Computed values

Compound, Case, Theory, Remark, Result
InGaZnO₄ in the amorphous phase, "O atom (neighbours Ga at 1.79 Å (which has 4 O), Ga at 1.79 Å (4 O); 2.96 Å from the defect) at an O vacancy holding one H (charge +1; as H on metal; the missing O was bonded to 1 Ga and 2 Zn; nearest metals Zn at 1.9 Å, Zn at 2.1 Å, Ga at 2.1 Å, Zn at 2.8 Å and In at 3.3 Å)", r²SCAN ΔSCF, "not checked against measurements; a learned potential made the glass; includes a lasting rearrangement of the glass; without the cell's charged background, about 0.2 eV higher per unit of positive charge", ΔBE(O 1s) relative to the O mean in the defect-free film -0.34 eV
(101) surface of α-cristobalite SiO₂ with a single-silanol density of 4.9 nm⁻², "etch step (*O)3SiF + HCl(g) + H2O(g) → (*O)2SiClF + *OH + H2O(g) (HCl breaking the Si-O back bond, with H2O as the proton's relay), periodic slab with a lateral area of 1.63 nm²", transition-state theory on HSE06-D3(BJ)//r²SCAN+rVV10 with a CCSD(T) cluster correction, "r2SCAN+rVV10 missed its lab check on barriers; a lower adsorbed state, with the proton already passed, may exist; the products lie above the transition state", log₁₀ of the surface reaction rate constant k (s⁻¹) from the adsorbed state at 25 °C -16.3; log₁₀ of the surface reaction rate constant k (s⁻¹) from the adsorbed state at 250 °C -3.8; log₁₀ of the surface reaction rate constant k (s⁻¹) from the adsorbed state at 600 °C 2.9